r2SCAN meta-GGA predicts that a Σ5 (001) twist bicrystal of bcc Mo with Ti at the interface (substituting for Mo, 1.01 solute atoms per nm²) (remark: the solute's site lies off the boundary plane) has a minimum Ti–Mo separation of 2.70 Å, a Bader partial charge on the Ti solute of 1.23 e and an additional expansion perpendicular to the boundary plane vs. the clean boundary of 0.01 Å.